trigonal CsNa<sub>2</sub>Sn<sub>3</sub>Sb<sub>3</sub> [P3m1], temperature: 300
functional: derived from AMSET without the carriers' screening of phonons (r2SCAN's bands fitted to HSE06's, with spin-orbit coupling), and from the phonons' Boltzmann equation (r2SCAN+rVV10)
dimensionless figure of merit at 600 K, optimised over electron concentration, with the phonon thermal conductivity scaled from 300 K: 1.76

monoclinic In<sub>2</sub>Al<sub>2</sub>GeTe<sub>4</sub> [C2], temperature: 600, bands: hse06, carriers: electrons, doping: 19
functional: strained cells' levels (r2SCAN, without spin-orbit coupling)
conduction-band deformation potential: 2.6 eV

triclinic (BF<sub>3</sub>)(CF<sub>4</sub>)<sub>2</sub>(ClO<sub>2</sub>F) [P1], (2 0 1) surface plane
functional: r2SCAN+rVV10
surface energy γ: 0.1 J/m2

monoclinic Fe<sub>5</sub>Ga<sub>10</sub>Ge [P2/m]
functional: DFT-r2SCAN
volume: 16 Å³ per atom